DFT results

In2GaTe3 (space group P-3m1), neutral indium vacancy (V_{In}), 24-atom supercell, elemental reference states; DFT (PBE) (remark: doubtful: it includes the strain energy of another functional's geometry); ΔE_f: 0.33 eV
pyrite-type PtAs2, sulfur replacing arsenic (S_{As}), with 3.12% sulfur; DFT (PBE); lattice constant a: 6.061 angstrom; average distance from the dopant site to its 4 nearest neighbors: 2.480 angstrom; per-atom volume change ΔV/V_0: 0.126 %
KPb2 (space group Fd-3m), neutral potassium vacancy (V_{K}), supercell of 24 atoms, under potassium-rich conditions; PBEsol+D3(BJ); ΔE_f: 2.07 eV
MgScB4 (space group Immm); PET-OMat-S (machine-learned potential); compression modulus: 164 GPa
spinel ZnIn2O4 (space group Fd-3m); SevenNet-0 (machine-learned potential); compression modulus: 135 GPa
Ca3MnO4(010) (space group C2/m), slab thickness = 8.3 Å; rigid-ion Morse (force field); surface energy γ: 1.48 J m⁻²
AgAlSeTe (space group Cc); PET-OMat-S (machine-learned potential); mean atomic volume: 28.3 Å^3/atom
In5AlN6 (space group P31m); DFT (PBEsol); mean atomic volume: 14.5 Å^3/atom
GeSnO4 (space group Cmmm), Bi substituting for Ge, 1 in 4; PW91; calculated largest gap near E_F: 0.506 eV; calculated occupied-unoccupied gap: 0.000 eV
LaY2LuO6(11-20) (space group P3m1), slab thickness = 7.4 Å; DFT (PBEsol); ionization energy: 4.26 eV
InCu3O2 (space group R-3m); DFT (PBEsol); mean atomic volume: 15.3 Å^3/atom
LaY3Ta2Nb2O16 (space group C2); HSE06 hybrid DFT; calculated energy gap: 5.31 eV
InSn (space group C2/m); DFT (PBE) (remark: doubtful: it includes the strain energy of another functional's geometry); enthalpy of formation: 0.05 eV/atom
MgSiO3(100) (space group C2/m), slab thickness = 6.3 Å; DFT (PBE); surface energy γ: 0.11 J m⁻²
CrB, film, in (001) orientation,, thickness ≈ 7 Å, V substituted for the outermost Cr; DFT (PBEsol); work function Φ: 4.12 eV
InGaAlAs3 (space group Imm2), neutral aluminum-on-gallium antisite defect (Al_{Ga}), periodic cell with 30 atoms; DFT-LDA; calculated largest gap near E_F: 0.570 eV; calculated occupied-unoccupied gap: 0.570 eV